Simulation summary

Crystal & Symmetry & Method & r2SCAN band gap before spin-orbit correction [eV] \\
\hline
trigonal RbAgAl$_2$Cl$_8$ & #147 & r2SCAN & 4.38 \\
monoclinic Hg$_2$VO$_3$(PO$_4$) & #8 & r2SCAN & 2.30 \\